{"formula": "Pd2Si (palladium silicide)", "sg": "No. 189", "case": "neutral palladium vacancy (V(Pd))", "xc": "RPBE on r2SCAN geometries", "remark": "not checked against measurements", "formation energy referenced to bulk Pd [eV]": 1.44}
{"formula": "structural model 3 of SiO2 on (001)-oriented Si", "case": "added O atom (bonded to 2 Si at 1.64 to 1.65 Å with an angle of 135°; 1.7 Å into the Si from the interface) at a regular Si-Si bond with added O (charge 0; 1.5 Å into the Si from the interface) in a stack", "xc": "PBEsol ΔSCF on HSE06 geometries", "remark": "atoms' shifts narrowly missed their lab check; one small model of the interface; includes this model's interface dipole", "oxygen 1s binding energy minus its average over the interior of the amorphous SiO2 lacking the defect [eV]": -1.20, "O 1s core-level shift in the initial-state approximation, relative to the average for atoms inside the amorphous SiO2 in the absence of the defect [eV]": 0.06, "O 1s binding energy shift arising from final-state effects, relative to the average line inside the amorphous SiO2 in the absence of the defect [eV]": -1.26}
{"formula": "Sc impurity in a Σ5(001) twist boundary of FCC Cu", "case": "Cu-site substitution, solute areal density 3.13 nm⁻²", "xc": "r2SCAN + Landauer transport", "remark": "this method missed its lab check on pure metals' clean boundaries; may not be converged", "increase in resistance-area product over the clean boundary [fΩ m²]": 0.227, "resistance-area product [fΩ m²]": 0.385, "average electron reflection coefficient [%]": 29.8, "Landauer conductance per unit area [×10¹⁵ S/m²]": 0.7757}
{"formula": "reaction SiCl3N(C(CH3)(NCH(CH3)2))(CH(CH3)2)* → SiCl2N(C(CH3)(NCH(CH3)2))(CH(CH3)2)* + Cl* on Ni/Si-terminated NiSi(010) (axes b < a < c)", "xc": "rev-vdW-DF2", "breaking Si-Cl bond distance at the TS [Å]": 2.22, "modulus of the imaginary harmonic frequency of the transition structure on a rigid slab [cm⁻¹]": 43, "transition-state net Bader charge of the adsorbate [e]": -1.61, "ZPE correction to Ea,fwd [eV]": -0.02}
{"formula": "cluster of 5 cobalt atoms on a silanized, (101)-oriented α-cristobalite SiO2 substrate with 2.4 trimethylsilyloxy and 2.4 OH groups per square nanometre", "case": "lowest-energy 3D or upright configuration", "xc": "r2SCAN+rVV10", "remark": "may include a change of the surface itself; an atom lies within the surface", "shortest Co-Co bond length in the cluster [Å]": 2.25, "minimum distance to surface H atoms [Å]": 1.86, "Q_Bader of the cluster [e]": 0.23, "total Hirshfeld spin moment of the cluster [Bohr magnetons]": 10.8, "E_adh (vs. isolated cluster at its as-adsorbed geometry, positive if bound) [eV]": 1.87}
{"formula": "aqueous [Au(C3H4N2)2]⁺", "case": "linear, singlet, ligand bound by 2 ring N, protonated at ring N ×2; ligand, in any protonation state: pyrazole", "xc": "B3LYP-D4/C-PCM with no outer waters", "bond length d(Au–N) to the ligand's ring donor atom [Å]": 2.026}
{"formula": "substitutional Se on the site of a threefold N with two Al and one Ga neighbours, near the SiO2/polar Al0.25Ga0.75N interface", "case": "1.0 Å into the Al0.25Ga0.75N from its (000-1) nitrogen-face interface with SiO2 (interface 2)", "xc": "HSE06", "remark": "one site in one model; a metastable level; this method missed its lab check", "ε(+1/0) − E_VBM, Al0.25Ga0.75N [eV]": 0.41}
{"formula": "m-zirconia", "case": "magnesium–carbon complex (Mg(Zr)–C(O)), charge-state-specific ground-state geometry", "xc": "HSE06", "remark": "not checked against measurements", "ΔEf (q = +4, EF = E_VBM) at a hydrostatic volume change ΔV/V0 = -1.5% [meV]": 211, "ΔEf (q = +4, EF = E_VBM) at a hydrostatic volume change ΔV/V0 = +1.5% [meV]": -281, "strain-induced shift in formation energy under -2% in-plane biaxial strain on (001), q = +4, EF = E_VBM [meV]": -152, "strain-induced shift in formation energy under +2% in-plane biaxial strain on (001), q = +4, EF = E_VBM [meV]": -359, "change in defect formation energy at -1% strain under uniaxial stress along [100], charge state +4, Fermi level at the VBM [meV]": -41, "change in defect formation energy at +1% strain under uniaxial stress along [100], charge state +4, Fermi level at the VBM [meV]": 11}
{"formula": "amorphous Al2O3 capped with amorphous ZrO2", "case": "Al atom (bonded to 5 O at 1.81 to 2.05 Å; 1.8 Å from the defect's centre; 1.7 Å into the amorphous Al2O3 from the interface) at an O vacancy (charge +1; spin moment 1 μB; 0.1 Å into the amorphous Al2O3 from the interface) in a stack", "xc": "PBEsol ΔSCF on HSE06 geometries", "remark": "atoms' shifts narrowly missed their lab check; one small model of the interface; atoms move off their sites; the defect has rebonded away from its first site; the frozen core made Al's shifts 12% off in test molecules", "Al 2p core-level shift in the initial-state approximation, relative to the average for atoms inside the amorphous Al2O3 in the absence of the defect [eV]": 0.69, "Al 2p binding energy shift arising from final-state effects, relative to the average line inside the amorphous Al2O3 in the absence of the defect [eV]": -0.26}
{"formula": "monoclinic gallium oxide", "case": "gallium-site bismuth (Bi(Ga)), 1 × 10²⁰ charge-neutral defects per cm³ on octahedral gallium sites", "xc": "PBEsol (partly with r2SCAN force constants) + T-matrix and Boltzmann transport", "remark": "the same calculation in r2SCAN missed its lab check", "⟨τph-def⁻¹⟩ at 1.5 THz (IFC perturbation only) [ns⁻¹]": 12, "⟨τph-def⁻¹⟩ at 2 THz (IFC perturbation only) [ns⁻¹]": 110, "⟨τph-def⁻¹⟩ at 3 THz (IFC perturbation only) [ns⁻¹]": 76, "⟨τph-def⁻¹⟩ at 4 THz (IFC perturbation only) [ns⁻¹]": 78, "⟨τph-def⁻¹⟩ at 6 THz (IFC perturbation only) [ns⁻¹]": 65}
{"formula": "gas-phase reaction CH2CCHNH2 → CH2CCNH + H2", "xc": "ωB97M-V//PBE0-D3(BJ)", "remark": "not checked against measurements", "reaction enthalpy at 298 K [kJ mol⁻¹]": 144.5}
{"formula": "clean surface of Al2O3 in the amorphous phase", "case": "surface Al atom (bonded to 4 O, and to Cl of the adsorbate; 1.0 Å below the adsorbate-free surface's top heavy atom) beside intact adsorbed BCl3, adsorbed at an areal density of 0.90/nm²", "xc": "r2SCAN ΔSCF on r2SCAN+rVV10 geometries", "remark": "its lab check passed, but had no case like this; one small patch, and a learned potential made the glass; at best metastable, as a reacted form is lower; a bond of the surface opens", "XPS chemical shift of Al 2p3/2 from the substrate component [eV]": 0.93, "initial-state term of ΔEB(Al 2p3/2) relative to the substrate line [eV]": 0.93, "Al 2p3/2 core-level shift from the substrate line (final-state part only) [eV]": 0.00}